DFT results

## Ru(0001), with a full layer of H in fcc hollows versus amorphous HfO2 with 6.7 OH per nm², initial uptake of MoO2Cl2 with no inhibitor, precursor at 10 Pa
transition-state theory on r2SCAN+rVV10 (no better than guessing on published processes) results
remark: this method missed its lab check on sticking probabilities; first steps on ideal surfaces, not a film's selectivity; one patch of a glass that a learned potential made; the limits are for a further step that takes 1 s or no time; this approach missed its lab check on selectivity; uptake on H-covered Ru may be too low
lower limit of log10 of the uptake rate on H-covered Ru over that on HfO2 (250 °C): -14.4
lower limit of log10 of the uptake rate on H-covered Ru over that on HfO2 (400 °C): -14.9
lower limit of log10 of the uptake rate on H-covered Ru over that on HfO2 (550 °C): -15.2
upper limit of log10 of the uptake rate on H-covered Ru over that on HfO2 (250 °C): -9.6
upper limit of log10 of the uptake rate on H-covered Ru over that on HfO2 (400 °C): -8.3
upper limit of log10 of the uptake rate on H-covered Ru over that on HfO2 (550 °C): -7.5